r2SCAN+rVV10 run on clean Rh(111), surface Rh atom (bonded to H and 9 Rh, and to Si of the adsorbate; 0.1 Å above the adsorbate-free surface's top heavy atom; one of 2 alike) beside reacted SiH3 (split into SiH (on Rh) and 2 × H (on Rh)), coverage 1.01 per nm² (remark: other products may be lower) finished: Rh–H bond length = 1.79 Å, shortest Rh–Rh bond = 2.68 Å, maximum bond distance r_max(Rh–Rh) = 2.79 Å, bond length between surface Rh and adsorbate Si = 2.28 Å